Simulation summary

TiFe4Ir (F-43m), -1.2% uniaxial strain along [001] / DFT (r2SCAN) (remark: doubtful) / density of states within about 0.2 eV of the Fermi level 0.848 states/eV per atom / spin polarisation near the Fermi level -58.65 % / largest spin moment on one atom 2.707 μB / orbital moment of the most magnetic element 0.083 μB / energy relative to the unstrained cell 1.083 meV/atom / uniaxial stress, positive in tension -2.344 GPa
CoNi₂Pd (P4/mmm, tetragonal), (001)-plane biaxial strain: +1% / DFT-PBEsol / density of states within about 0.2 eV of the Fermi level 1.150 states/eV per atom / mean Fermi velocity 2.988 10⁵ m/s / spin polarisation near the Fermi level -66.85 % / largest spin moment on one atom 1.778 μB / magnetocrystalline anisotropy (positive for an easy axis) -0.039 meV/atom / magnetocrystalline anisotropy per volume (positive for an easy axis) -0.543 MJ/m³
Pt2AgAuGa4 (Pm), +2% biaxial strain in the (010) plane, other dimensions held / DFT-PBEsol / density of states within about 0.2 eV of the Fermi level 0.269 states/eV per atom / mean in-plane stress, positive in tension 5.181 GPa
V₂WGe₂ (P4/mbm, tetragonal) / r2SCAN+SOC / density of states within about 0.2 eV of the Fermi level 0.781 states/eV per atom
Au₄CuBi₄ (I4̄2m, tetragonal) / HSEsol / density of states within about 0.2 eV of the Fermi level 0.400 states/eV per atom
NaGaBi (C2/m) / TM / density of states within about 0.2 eV of the Fermi level 0.120 states/eV per atom
Hg₃Ag (Pmm2, orthorhombic), in the Au₃Ag lattice / HISS / density of states within about 0.2 eV of the Fermi level 0.219 states/eV per atom
Cu3Au-type Pt₃Sn, shear strain of +5.4% between the [110] and [001] directions / DFT (LDA) / density of states within about 0.2 eV of the Fermi level 0.308 states/eV per atom / mean Fermi velocity 3.081 10⁵ m/s / energy relative to the unstrained cell 11.59 meV/atom / shear stress 4.467 GPa
TiSiC₂ (Pmm2, orthorhombic), in the PbSiC₂ lattice / r2SCAN+rVV10 / density of states within about 0.2 eV of the Fermi level 0.503 states/eV per atom
MgLa₂FeO₆ (C2/m, monoclinic), pressure: 4 GPa / DFT-PBEsol / density of states within about 0.2 eV of the Fermi level 0.517 states/eV per atom / spin polarisation near the Fermi level -100 % / largest spin moment on one atom 1.651 μB
FePdNi (C2/m, monoclinic) / r2SCAN+rVV10 / density of states within about 0.2 eV of the Fermi level 0.611 states/eV per atom / spin polarisation near the Fermi level -58.39 % / largest spin moment on one atom 3.191 μB
LaFe₂Zn₂C (P4/mmm, tetragonal), in the LaRu₂Zn₂C lattice / HSE12 / density of states within about 0.2 eV of the Fermi level 0.317 states/eV per atom / spin polarisation near the Fermi level 16.47 % / largest spin moment on one atom 3.014 μB
AlNbCN (P-6m2) / rVV10 / density of states within about 0.2 eV of the Fermi level 0.439 states/eV per atom
Hf₃VC₃N (Cm, monoclinic), in the Ti₃VC₃N lattice / WC / density of states within about 0.2 eV of the Fermi level 0.216 states/eV per atom
Sn₂GeTe₆ (R3̄, rhombohedral) / DFT (r2SCAN) (remark: doubtful) / density of states within about 0.2 eV of the Fermi level 0.494 states/eV per atom
Ru3Al2B2 (Cmmm) / hybrid DFT (HSE06) / density of states within about 0.2 eV of the Fermi level 0.207 states/eV per atom
MnFe₄Pd₂Ni (P4/mmm, tetragonal) / DFT (r2SCAN) / density of states within about 0.2 eV of the Fermi level 0.629 states/eV per atom / spin polarisation near the Fermi level -57.83 % / largest spin moment on one atom 3.566 μB
B2 TiRu (Pm-3m), +0.75% uniaxial strain along [111] / DFT (r2SCAN) / density of states within about 0.2 eV of the Fermi level 0.222 states/eV per atom / mean Fermi velocity 7.426 10⁵ m/s / energy relative to the unstrained cell 0.528 meV/atom / uniaxial stress, positive in tension 1.793 GPa
BaSr₂Ca₃ (P4/mmm, tetragonal) / r2SCAN+D3(BJ) / density of states within about 0.2 eV of the Fermi level 1.400 states/eV per atom
Mo₄TaN₄ (I4/m, tetragonal) / r2SCAN+SOC / density of states within about 0.2 eV of the Fermi level 0.286 states/eV per atom
TiNiPtCu (Pmmm, orthorhombic), pressure: 6 GPa / hybrid DFT (HSE06) / density of states within about 0.2 eV of the Fermi level 0.535 states/eV per atom / mean Fermi velocity 3.814 10⁵ m/s
PdAuAg₂Si₆ (P2, monoclinic) / SCAN+rVV10 / density of states within about 0.2 eV of the Fermi level 0.315 states/eV per atom
Ti5Ni4Pt (P4/mmm) / DFT-PBEsol / density of states within about 0.2 eV of the Fermi level 1.252 states/eV per atom
ordered CoGa₀.₇₅Al₀.₂₅ (R3̄m, rhombohedral), pressure: 6 GPa / r2SCAN-L / density of states within about 0.2 eV of the Fermi level 0.594 states/eV per atom